Computed values

Hg2Zn2TeSe3(011) (space group C2, monoclinic) was studied in r²SCAN+rVV10, where its surface formation energy equals 0.38 J m-2. Within DFT (r2SCAN), IrSi2 (space group P-3m1) is found to have a total magnetic moment per atom of 0.00 Bohr magnetons per atom. Na5InO4 (space group Pmmn, orthorhombic) was studied in r²SCANh, where its calculated energy band gap equals 3.13 eV. Within DFT (r2SCAN), Cd2Si2SbAs3 (space group C2) is found to have a total magnetic moment per atom of 0.00 Bohr magnetons per atom.